Computed values

According to r2SCAN+rVV10, the reaction Mo(CO)6 → MoC6O6(NH2)* (in which the surface's Si-N bond parts, with what it took from the surface in brackets) at a full inhibitor layer of 1,2,4-triazole (bound by triazole + NH2* → C2H2N3* + NH3; 3.4 per nm²) on a-Si₃N₄ with 4.3 NH₂/nm² and 4.3 NH/nm² (in-plane cell area 1.16 nm²) (remark: one patch of a glass that a learned potential made; the slab has a lower form) has a d_TS(O–Si), reacting atoms of 2.23 angstrom, a d_TS(C–N), reacting atoms of 1.50 angstrom and a d_TS(Si–N), reacting atoms of 1.94 angstrom.